{"compound": "otherwise Cl-covered Ge(001)-2×1", "system": "reaction NH3(g) → NH2* + H* (dissociative adsorption) at the two atoms of one dimer (bare Ge and bare Ge), 2.56 nm² cell", "method": "HSE06-D3(BJ)//r²SCAN+rVV10", "remark": "r2SCAN+rVV10 missed its lab check on barriers", "surface reaction barrier from the adsorbed reactant, E_act [eV]": 1.80, "E_TS relative to separated reactants [eV]": -0.04, "reverse activation barrier E_a(rev) [eV]": 1.16}
{"compound": "a-SiO2 with 4.1 OH/nm²", "system": "reaction O-H* + O-SiF3* → (O)2SiF2* + HF (later ligand exchange; following O-H* + SiF4 → O-SiF3* + HF; the grafted Si is bonded to one O of the surface), 1.45 nm² supercell", "method": "r²SCAN+rVV10", "remark": "this method missed its lab check on barriers; a higher saddle may lie on the way; one patch of a glass that a learned potential made", "activation energy [eV]": 0.89, "barrier for the back reaction of the adsorbed products [eV]": 0.51}
{"compound": "adsorbate-free (10-10) surface of wurtzite-type ZnO", "system": "reaction ZnEt* → Zn* + Et* (further dissociation; following ZnEt2 → ZnEt* + Et*; the grafted Zn is bonded to one O of the surface), 1.34 nm² supercell", "method": "rev-vdW-DF2//r²SCAN+rVV10", "remark": "not checked against measurements; a lower path may exist", "activation energy [eV]": 2.12, "reverse activation barrier E_a(rev) [eV]": 0.14}
{"compound": "clean (111) surface of Pd", "system": "reaction TiCl4 → TiCl3* + Cl* (dissociative adsorption), 1.05 nm² supercell", "method": "r²SCAN+rVV10", "remark": "this method missed its lab check on barriers; r2SCAN+rVV10's magnetism here may be an artefact", "surface reaction barrier from the adsorbed reactant, E_act [eV]": 0.13, "E_TS relative to separated reactants [eV]": -2.05, "reverse activation barrier E_a(rev) [eV]": 0.20, "E_a,overall (largest energy increase from any state to a later one) [eV]": 0.13}